Calculated properties

Compound & System & Theory & Remark & Result \\
\hline
Si-O acid hydrolysis step in wet etching of Ga silicate with aqueous H3O⁺ (cluster model Si(OH)3-OGa(OH)2(H2O)) & explicit solvation by 3 further H2O, 1 mol dm⁻³ etchant, by an associative mechanism & LC-ωPBE-D3(BJ)/SMD//B3LYP-D4 & this method missed its lab check; includes the metal's uptake of water; the metal may hold too few waters; forms with a further bridge, which can be much lower, were left out & relative free energy at 25 °C of the adduct formed as the second intermediate, with the sum of the isolated reactants set to zero 30.0 kJ/mol; free energy of the product complex with respect to the isolated reactants at 25 °C 8.0 kJ/mol \\
reaction Si(OH)3-OSiH3 + HF + H3PO4 (aq, Si-O cleavage, SiO2 cluster model) & reactants plus 3 explicit H2O, preformed etchant complex conc. 1 M, associative mechanism & r²SCAN-D4/SMD//B3LYP-D4 & this method missed its lab check & relative free energy at 25 °C of the adduct formed as the second intermediate, with the sum of the isolated reactants set to zero 24.1 kJ/mol \\